At the rev-vdW-DF2 level, SiBr3Cl/TaSi2(10-12) (Si-terminated) shows a Cl-Si bond length within the adsorbate of 2.04 Å and a longest Si-Br bond length within the adsorbate of 2.22 Å.